Simulation summary

- a regular As-As bond with added NH near the interface of Al2O3 on As-terminated In0.5Ga0.5As(001), 1.2 Å into the In0.5Ga0.5As from interface 1, the upper As-terminated (001) face of In0.5Ga0.5As against Al2O3: TASK (remark: one site in one model; shallow levels aren't counted; a lower structure may be missing; includes a wider rearrangement of the stack) q (E<sub>VBM</sub> ≤ E<sub>F</sub> ≤ E<sub>CBM</sub>, In<sub>0.5</sub>Ga<sub>0.5</sub>As) 0.00 e